Simulation summary

inward H transport at the C54-TiSi2(131) surface terminated by both Si and Ti, axes a < b < c, 1.4 H atoms/nm², from its most stable site up to 2.15 Å deep to that 2.15 to 4.3 Å deep, no tunneling
functional: rev-vdW-DF2 + harmonic transition-state theory
remark: not checked against measurements
log10 of the rate coefficient in 1/s at 200 °C: 10.0
log10 of the rate coefficient in 1/s at 300 °C: 10.6
log10 of the rate coefficient in 1/s at 400 °C: 11.0

gas-phase dissociative ionization e⁻ + RuH(iPr-amd)(CO)2 → RuH(iPr-amd)(CO) + CO⁺ + 2 e⁻, iPr-amd: N,N'-diisopropylacetamidinato
functional: B2GP-PLYP-D3(BJ)//ωB97X-D3(BJ)
remark: not checked against measurements
thermochemical threshold at 0 K: 16.51 eV

amorphous SiO2 with 4.1 OH per nm², band of the bend of OH bonded to Si (mixed with the Si-O stretch of OH bonded to Si; motion of the slab's own bonds; one mode per cell) at the reacting site after the step O-H* + SiH2I2 → O-SiH2I* + HI, 1.5 nm² cell
functional: r2SCAN+rVV10
remark: not checked against measurements; one small patch, and a learned potential made the glass; the product may have lower forms
IR intensity per cell with the field normal to the surface: 0.1 km/mol

CH3CHOH coadsorbed with acac on Rh(111) (acac preadsorbed at 1.9 nm⁻²), 1.57 nm² cell, acac: acetylacetonate
functional: RPBE//rev-vdW-DF2
remark: the same calculation in rev-vdW-DF2 missed its lab check on clean surfaces; the clean surface's cell may differ in width
adsorption energy difference from the bare surface (positive if weaker): 0.41 eV

hafnon (HfSiO4), complex of a N substitutional on O and a B substitutional on Si, charge -1, spin 1/2, about Cs symmetry, nucleus: O with 1 Si at 1.62 Å and 2 Hf at 2.11 to 2.25 Å, 2.86 Å from the atom with the most spin, mean of 2 alike
functional: DD-PBE0 on HSE06 geometries
remark: the sign means little, as η is near 1
¹⁷O quadrupolar coupling constant CQ: -2.96 MHz

indium zinc oxide (amorphous, 1 In per 2 Zn), O atom (of a hydroxyl; neighbours In at 2.17 Å (which has 5 O), In at 2.33 Å (6 O), In at 2.34 Å (5 O); H at 0.970 Å; 0.97 Å from the defect) at interstitial H (charge +1; as a hydroxyl; nearest metals In at 2.5 Å, In at 2.5 Å, In at 2.6 Å, In at 2.7 Å and In at 3.5 Å)
functional: r2SCAN with half a core hole
remark: such values missed their lab check; a learned potential made the glass; includes a lasting rearrangement of the glass
O K-edge XANES onset shift (same atom, with defect minus without): 2.32 eV
centre-of-gravity shift of the O K-edge absorption spectrum with respect to the same atom in the defect-free cell: 1.27 eV

InGaZnO4 (space group P2/m), Hf on In's site next to Li on Zn's site, Ga and Zn ordered in rows, charge +1, spin 1/2, on the In site with 6 O at a mean 2.19 Å, about C1 symmetry, nucleus: Zn with 4 O at 1.93 to 1.98 Å, 2.52 Å from the atom with the most spin
functional: PBEsol on HSE06 geometries
⁶⁷Zn quadrupolar coupling constant CQ: -6.10 MHz
atomic spin population (Voronoi partitioning): 0.025 electrons

CO on clean TiC(100), molecular adsorption, coverage 0.82 nm⁻²
functional: vdW-DF2
shortest bond from adsorbed C to substrate C: 1.31 Å

baddeleyite (ZrO2), complex of a Ta substitutional on Zr and a Ca substitutional on Zr, charge 0, spin 1/2, about C1 symmetry, nucleus: O with 3 Zr at 2.04 to 2.18 Å, 2.8 Å from the atom with the most spin
functional: r2SCAN on HSE06 geometries
remark: this charge is never the stable one
¹⁷O quadrupolar coupling constant CQ: -1.21 MHz
atomic spin population (Voronoi partitioning): 0.056 electrons

2H-AlN, complex of a missing N atom and a Si substitutional on Al, total magnetic moment 0 μB for q = 0 and 1 μB for q = -1
functional: DD-r2SCAN
remark: a lower electronic state was found; such values missed their lab check
emission FWHM at 0 K for hole capture in charge state -1: 0.54 eV

silicon (111) terminated atop every surface silicon atom by hydrogen, with 7.8 hydrogen per nm² exchanged for fluorine, one impact of a neutral 25 eV Ar atom, perpendicular incidence, target point 0.1 Å from the highest Si, line 0.10 Å from F lying 1.6 Å above the top and 0.10 Å from Si lying at the top, substrate at 0 K
functional: r2SCAN+rVV10 on r2SCAN geometries
remark: not checked against measurements; one trajectory, not a mean
net impact-induced energy change after slab relaxation, counting departed species at rest and taking the unimpacted slab plus free projectile as zero: 7.88 eV

acidic Ti–O hydrolysis (cluster: TiF3-OTi(OH)3, model for: TiO2, etchant: aq. H3O⁺), hydrolysis reaction, 3 additional explicit waters, etchant concentration 1 mol/L
functional: ωB97M-V/C-PCM//B3LYP-D4
remark: this method missed its lab check; the change with temperature is unreliable; the metal has fewer neighbors than in many solids, so may react far more easily than its film; the metal may hold too few waters; ωB97M-V's barriers on metals are below measured ones; forms with a further bridge, which can be much lower, were left out
decadic logarithm of the Eyring–Polanyi rate per bond in s⁻¹ at 80 °C with etchant at 1 mol dm⁻³: 2.2
decadic logarithm of the Eyring–Polanyi rate per bond in s⁻¹ at 160 °C with etchant at 1 mol dm⁻³: 4.2

MoCl4* + SiI3* → MoCl3* + SiClI3* on the Mo/Si-terminated tetragonal MoSi2(110) surface
functional: r2SCAN+rVV10//rev-vdW-DF2
remark: the same calculation in rev-vdW-DF2 missed its lab check
activation barrier with respect to the separately adsorbed reactants: 1.37 eV

β-Si3N4(0001) with 6.0 NH2 and 6.0 NH per nm², band of the N-H stretch of weakly hydrogen-bonded NH bonded to two Si (one mode per cell) at the reacting site before the step N-HfCl3* + N2H4 → N-HfCl2(NHNH2)* + HCl (earlier: HfCl4 binds at N-H and loses Cl as HCl), 1.5 nm² cell
functional: PBEsol
remark: such values missed their lab check in r2SCAN+rVV10
ω_harm: 3158 cm⁻¹

elementary step CH3CH2OH(ads) → CH2CH2OH(ads) + H(ads) on Mo(110) at a toluene precoverage of 1.1 nm⁻², 1.75 nm² surface supercell
functional: harmonic transition-state theory on r2SCAN+rVV10//rev-vdW-DF2
remark: the same calculation in rev-vdW-DF2 missed its lab check on clean surfaces' barriers; any barrier to entering the layer is left out
log10(sr) at 300 °C, with sr the reactive sticking coefficient without blocking by the layer: -1.9

elementary step cyclo[C(CH3)(SiCl)CHCHCHCH]* → cyclo[C(CH3)(Si)CHCHCHCH]* + Cl* on Si-terminated HfSi (210), axes b < c < a
functional: r2SCAN+rVV10//rev-vdW-DF2
remark: not checked against measurements
energy of reaction with all species adsorbed separately: 0.10 eV